a-In-Zn-O (cation ratio In:Zn = 1:5), Zn atom (neighbours O at 1.89, 1.92 and 1.96 Å; nearest metal Zn at 2.75 Å; 1.67 Å from the defect) at an O vacancy (charge +1; the missing O was bonded to 1 In and 3 Zn; nearest metals Zn at 1.3 Å, Zn at 1.7 Å, Zn at 2.3 Å, In at 2.6 Å and Zn at 3.3 Å)
functional: HSE06 on r2SCAN geometries
remark: a learned potential made the glass; it may ionize in a larger cell; this form is never the stable one in HSE06
s-orbital spin population in the atom's PAW sphere: 0.048 electrons
spin-up minus spin-down p occupancy of the atom's PAW sphere: 0.053 electrons
d component of the site-projected spin magnetisation (PAW sphere): 0.009 electrons

amorphous In-Ga-Zn-O (In:Ga:Zn = 1:2:1), O atom (neighbours Ga at 1.87 Å (which has 5 O), Zn at 1.97 Å (3 O), Zn at 2.04 Å (4 O), In at 2.40 Å (6 O); 2.4 Å from the defect) at an O vacancy (charge 0; the missing O was bonded to 1 Ga and 3 Zn; nearest metals Zn at 1.5 Å, Zn at 1.6 Å, Zn at 1.6 Å, Ga at 2.7 Å and In at 3.5 Å), spectral broadening 1 eV, measured ZnO peak used as the energy calibration standard
functional: LAK with a full core hole on r2SCAN geometries
remark: not checked against measurements; a learned potential made the glass
O K-edge σ_abs at peak 1 of 3: 1.29 Mb
σ_abs at O K-edge peak 2 of 3: 0.75 Mb
O K-edge NEXAFS cross section at the 3rd of 3 maxima: 0.53 Mb

free pair of neutral krypton and gold atoms, b = 0 trajectory on the lowest electronic state found, as a function of relative translational energy
functional: scalar-relativistic PBE0
remark: not checked against measurements
r_min at 1000 eV: 0.707 Å
r_min at 3000 eV: 0.517 Å

amorphous InGaZnO4 (cooled at 270 K/ps), In atom (bonded to 6 O; 2.65 Å from the defect) at interstitial H (charge +1; as a hydroxyl; nearest metals Zn at 2.6 Å, In at 2.6 Å, In at 2.7 Å, Ga at 3.4 Å and Ga at 3.4 Å)
functional: HSE06 on r2SCAN geometries
remark: such values missed their lab check, which had only other elements; a learned potential made the glass; the sign means little, as η is near 1
¹¹⁵In NMR quadrupolar coupling parameter C_Q: -154 MHz

hydroxylated (-111) surface of monoclinic ZrO2 with 4.5 bridging OH groups per nm², surface O atom (bonded to 3 Zr, and to Si of the adsorbate; 0.8 Å below the adsorbate-free surface's top heavy atom) beside reacted SiHCl3 (split into Cl2HSi (on O and Zr) and Cl (on Zr)), at a coverage of 0.75/nm²
functional: r2SCAN on r2SCAN+rVV10 geometries
remark: other products may be lower
net Bader charge of the oxygen atom in the ground state: -1.50 e
final-state Bader charge of O, including the core-hole charge: -0.91 e

H interstitial in amorphous In-Ga-Zn-O (In:Ga:Zn = 5:1:6), averaged over all O with 1 In and 3 Zn nearest neighbours
functional: r2SCAN meta-GGA
remark: a learned potential made the glass; not checked against measurements
energy relative to the average O site, charge +1: 0.03 eV

[Ge(HO2)2(OH)3]⁻(aq), trigonal bipyramidal, singlet, ligand bound by 2 O, protonated at O ×2; ligand, in any protonation state: peroxide
functional: ωB97M-V/SMD//B3LYP-D4 with no outer waters
lowest Wiberg bond order from Ge to the ligand's O: 0.52
highest Wiberg bond order from Ge to the ligand's O: 0.53
smallest Ge–O(hydroxide) Wiberg bond index (WBI): 0.69
highest Wiberg bond index (WBI) between Ge and a hydroxide ligand: 0.70

one absorbed water molecule (undissociated or split into a hydroxyl pair) in an amorphous oxide with cation ratio In:Ga:Zn = 1:1:4, at a site beside a void where it rests at charge 0 as two hydroxyls, with O bonded to Zn at 2.06 Å, Zn at 2.14 Å, In at 2.20 Å, and O bonded to Zn at 2.06 Å, In at 2.20 Å
functional: r2SCAN meta-GGA
remark: a learned potential made the glass; not checked against measurements, and a related check on crystals missed; one site in one model
E_2OH − E_molecule: -1.87 eV

proton dissociation step [Fe(C3H4N2)(H2O)5]^2+ <=> [Fe(C3H4N2)(OH)(H2O)4]^+ + H^+ in water, ligand, in any protonation state: imidazole
functional: ωB97M-V/SMD//B3LYP-D4 with 12 explicit outer waters
remark: this method missed its lab check; the method's mean absolute error on like measurements is 1.6 log units
pK_a at 25 °C: 9.4
Δ_rG⦵(25 °C): 53.8 kJ/mol

intermediate in the gas-phase exchange of ligands between IrF6 and Al(C2H5)3 to give Ir(C2H5)F5 and Al(C2H5)2F, quartet, whose only reacting bonds are the old Ir-F and the new Al-F
functional: ωB97X-D3(BJ)
N_α − N_β on the first reactant fragment: 1.04

the reaction SiBr2CH3* → SiBrCH3* + Br* on Si-terminated tetragonal WSi2(112)
functional: RPBE//rev-vdW-DF2
remark: no saddle, as the path falls straight to the products
E_a along the proposed path (from the adsorbed reactant): 0.72 eV

β-Ga2O3 [#12], Ga_i, charge +2, spin 1/2, about Cs symmetry, nucleus: O with 3 Ga at 1.84 to 1.94 Å, 4.53 Å from the atom with the most spin, mean of 2 alike
functional: r2SCAN on HSE06 geometries
remark: this charge is never the stable one
oxygen-17 quadrupole coupling constant (QCC): 5.16 MHz
Voronoi spin population of the atom: 0.003 electrons

organosilica glass (SiCOH) with Si:CH3 = 3:1 (model composition Si30C10O55H30), one CH4 molecule, deepest energy well in a single cell, centered 3.07 Å from the closest atom of the undisturbed matrix, with a closest H–H contact of 2.87 Å
functional: r2SCAN on r2SCAN+rVV10 geometries
remark: not checked against measurements; the glass is a bond-switching model
solution energy (relative to the free gas, negative if bound): -0.12 eV

amorphous In-Ga-Zn-O (In:Ga:Zn = 10:1:1), O atom (of a hydroxyl; neighbours Ga at 2.00 Å (which has 6 O), In at 2.17 Å (4 O); H at 0.970 Å; 0.97 Å from the defect) at interstitial H (charge -1; as a hydroxyl; nearest metals In at 2.6 Å, Ga at 2.6 Å, Ga at 2.8 Å, In at 2.8 Å and In at 3.1 Å)
functional: r2SCAN meta-GGA
remark: such values missed their lab check; a learned potential made the glass; it may ionize in a larger cell; metals trap two of the electrons, and in HSE06 such forms are almost never as stable as charge +1; includes a lasting rearrangement of the glass; the sign means little, as η is near 1
¹⁷O quadrupolar coupling constant C_Q: -7.09 MHz
η_Q: 0.87

free pair of neutral phosphorus and xenon atoms, lowest electronic state found, relative to the separated-atom limit
functional: scalar-relativistic PBE0
remark: not checked against measurements
interaction potential at an internuclear distance of 1.2 Å: 76.81 eV
interaction potential at an internuclear distance of 1.3 Å: 53.34 eV
interaction potential at an internuclear distance of 1.4 Å: 36.66 eV
interaction potential at an internuclear distance of 1.5 Å: 25.02 eV
interaction potential at an internuclear distance of 1.6 Å: 17.00 eV
interaction potential at an internuclear distance of 1.8 Å: 7.883 eV

cubic GaP, v_P, charge +2, spin 1/2, about C3v symmetry, nucleus: Ga with 4 P at 2.35 to 2.40 Å, 3.66 Å from the atom with the most spin, mean of 6 alike
functional: r2SCAN on HSE06 geometries
remark: this charge is never the stable one; the isotropic part lacks core polarization; in a test radical the isotropic part was over 25% off the all-electron value
⁶⁹Ga isotropic hyperfine coupling: 22.3 MHz
⁶⁹Ga anisotropic hyperfine parameter b (A∥ = a + 2b): 1.59 MHz

SiH4 adsorbed on fluorinated rutile TiO2(110) with 5.2 terminal and 5.2 bridging F per nm², coverage 0.87 per nm², reacted: split into SiH2F2 (with F2 from the surface, unbound) and H2 (unbound), 2 Si-H bonds opened and 1 H-H bond formed
functional: HSE06-D3//r2SCAN+rVV10
remark: not checked against measurements; electrons probably enter the slab's conduction band, so it's sensitive to the cell and method; depends on the slab's thickness; the surface is metastable, as it has a lower form; other products may be lower
reactive adsorption energy E_ads vs. gas-phase adsorbate (more negative = stronger binding): -1.91 eV

[WOF6]²⁻ in aqueous solution, singlet complex with a pentagonal-bipyramidal structure
functional: ωB97M-V/SMD//B3LYP-D4 with no outer waters
min. W-F Wiberg bond order (WBO): 0.46
maximum W–F Wiberg bond index: 0.56
Wiberg bond order between W and the oxo ligand: 1.75

gaseous SeMe(SH), name: methyl(sulfanyl)selenium
functional: binary-encounter-Bethe (BEB) theory on Hartree-Fock orbitals with an ωB97M-V threshold
remark: not checked against measurements
total electron-impact ionization cross section at 10 eV: 0.284 Å²
total electron-impact ionization cross section at 12 eV: 1.10 Å²
total electron-impact ionization cross section at 15 eV: 2.64 Å²
total electron-impact ionization cross section at 20 eV: 5.30 Å²
total electron-impact ionization cross section at 30 eV: 8.67 Å²
total electron-impact ionization cross section at 50 eV: 11.0 Å²

reaction Co(CO)(NO)(N2)(g) + e⁻ → Co(CO)(NO)⁻(g) + N2⁺(g) + e⁻
functional: r2SCAN-D4//ωB97X-D3(BJ)
remark: not checked against measurements
thermochemical threshold E_th(0 K): 14.99 eV

the reaction Ru(acac)2* → Ru(CH3C(O)CHC(CH2)O)(acac)* + H* on Ru(10-15), acac: acetylacetonate
functional: rev-vdW-DF2
remark: this method missed its lab check
forward activation barrier from the adsorbed reactant: 0.31 eV

bare W(110), reaction Ru(tmm)(CO)3 → C7H5O3Ru* + H* (by C-H scission; Ru(tmm)(CO)3 = tricarbonyl(trimethylenemethane)ruthenium) at a full inhibitor layer of ethanol (bound by EtOH → C2H5O* + ½ H2; 6.7 per nm²), 1.48 nm² cell, gas at 10 Pa
functional: transition-state theory on rev-vdW-DF2//r2SCAN+rVV10
remark: not checked against measurements; from a constrained structure, not a true saddle; the inhibitors move aside, over an unknown barrier; the top may be a constrained point on the way into the layer; with estimated vibrations
activation energy of the reaction from the adsorbed state, from the local Arrhenius slope at 250 °C: 3.68 eV
log10 k_fwd (k_fwd in s⁻¹, adsorbed reactant) at 250 °C: -25.6
log10 of the backward rate constant (s⁻¹) at 250 °C: -4.9
log10 of the reaction probability per surface collision at 250 °C: -41.0

the reaction HCOOH* → CHOH* + O* on Mo(110) precovered with 1.7 PhEt per nm², 1.75 nm² cell, PhEt: ethylbenzene
functional: r2SCAN+rVV10//rev-vdW-DF2
remark: the same calculation in rev-vdW-DF2 missed its lab check on clean surfaces' barriers; the search may have missed a lower arrangement of the layer; any barrier to entering the layer is left out
apparent activation barrier, referenced to the gas-phase reactant: -1.40 eV

α-cristobalite SiO2 (101) with silanol number α_OH = 4.9 nm⁻² (single silanols), O atom (in C4H12NO3Si; bonded to C and O; accepting an H bond from O) of the adsorbed product of the step O-SiMe2(NMe2)* + O3 → O-SiMe(NMe2)(CH2-OOOH)* (earlier: SiMe2(NMe2)2 binds at O-H and loses NMe2 as HNMe2), at a coverage of 0.61/nm²
functional: r2SCAN+rVV10
remark: the product may have lower forms
d_O-C: 1.41 Å
O-O bond distance: 1.48 Å
H-to-acceptor distance in the hydrogen bond received from oxygen: 1.95 Å
vertical position with respect to the top non-H surface atom prior to adsorption: 1.5 Å

gas-phase reaction TiCp(OiPr)3 → TiCp(OH)(OiPr)2 + propene
functional: r2SCAN-D4//PBE0-D3(BJ)
remark: not checked against measurements
enthalpy of reaction at 298 K: 76.5 kJ/mol

diamond cubic Si, Fe_i-Al_Si pair, charge +1, spin 2, about Cs symmetry, nucleus: Fe with 1 Al at 2.45 Å and 9 Si at 2.47 to 2.90 Å, part of the defect and with the most spin
functional: PBEsol on HSE06 geometries
Voronoi spin population of the atom: 2.340 electrons

amorphous Al2O3 with 7.2 OH per nm², Mo(CO)6 adsorbed on a full inhibitor layer of pyridine (bound by pyridine → pyridine*; 0.9 per nm²), 1.11 nm² cell, gas at 10 Pa
functional: transition-state theory on optB88-vdW//r2SCAN+rVV10
remark: not checked against measurements; one patch of a glass that a learned potential made; the slab has a lower form; with estimated vibrations
log10 θ_eq of the intact molecule at 250 °C, neglecting reactions: -3.4

(01-12) surface of α-AlF3 at its pentacoordinate site, reaction Al(NH2)2* + F* → Al vacancy + AlF(NH2)2(g) at a top Al atom (originally bonded to 5 F), surface unit cell of 1.92 nm²
functional: RPBE//r2SCAN+rVV10
remark: not checked against measurements
desorption energy of the etching product: 3.38 eV

gadolinium and scandium co-doped monoclinic HfO2 (P21/c) on 6.25% and 6.25% of cation sites respectively, with 3.12% of O sites vacant for charge compensation, zero external stress, random alloy modelled by one Hf28Gd2Sc2O62 SQS
functional: HSE06 hybrid DFT
remark: not checked against measurements
orientationally averaged ε_∞: 4.18

Ru in place of one Ir atom 0.6 Å below the Si-terminated IrSi(011) surface, axes b < a < c
functional: r2SCAN+rVV10 on rescaled rev-vdW-DF2 geometries
remark: the same calculation in rev-vdW-DF2 missed its lab check on pure metals
substitutional energy of Ru at the Ir site (μ_Ru and μ_Ir from the pure solids): 0.61 eV
E_seg (vs. equivalent site 3.5 Å deep, negative when this site is preferred): 0.23 eV

free pair of neutral nitrogen and sodium atoms, lowest of the calculated electronic states
functional: scalar-relativistic r2SCAN
energy spacing of the two most stable electronic configurations identified at an interatomic distance of 0.2 Å: 0.56 eV
energy spacing of the two most stable electronic configurations identified at an interatomic distance of 0.25 Å: 0.45 eV
energy spacing of the two most stable electronic configurations identified at an interatomic distance of 0.3 Å: 0.50 eV
energy spacing of the two most stable electronic configurations identified at an interatomic distance of 0.35 Å: 0.52 eV
energy spacing of the two most stable electronic configurations identified at an interatomic distance of 0.4 Å: 0.36 eV
energy spacing of the two most stable electronic configurations identified at an interatomic distance of 0.45 Å: 0.17 eV

gas-phase dissociative ionization e⁻ + PtMe3(OH) → PtMe3⁺ + OH + 2 e⁻
functional: PBE0-D3(BJ)//ωB97X-D3(BJ)
remark: not checked against measurements
thermochemical threshold E_th(0 K): 9.49 eV